Crystal & Symmetry & Case & Theory & Result \\
\hline
TmAu$_{3}$ & Pmmn & - & DFT (r2SCAN) & crystallographic density D$_{x}$ 16.45 g/cc; formation energy ΔE$_{cp}$ relative to the most competing phases -15 meV atom⁻¹; DOS at E$_{F}$ 0.32 per eV per atom \\
Mg3Zr4Al9 & R3m & no spin & DFT (r2SCAN) & crystallographic density D$_{x}$ 3.93 g/cc; cohesive energy per atom 4.19 eV per atom; DOS at E$_{F}$ 0.24 per eV per atom \\
TiFeCo$_{4}$Si$_{2}$ & P4/mmm & - & DFT (r2SCAN) & crystallographic density D$_{x}$ 7.25 g/cc; formation energy ΔE$_{cp}$ relative to the most competing phases 15 meV atom⁻¹; cohesive energy per atom 5.23 eV per atom; DOS at E$_{F}$ 0.15 per eV per atom \\
KNiRuF$_{7}$ & Imma & - & DFT (r2SCAN) & crystallographic density D$_{x}$ 3.79 g/cc; formation energy ΔE$_{cp}$ relative to the most competing phases 27 meV atom⁻¹; cohesive energy per atom 4.12 eV per atom \\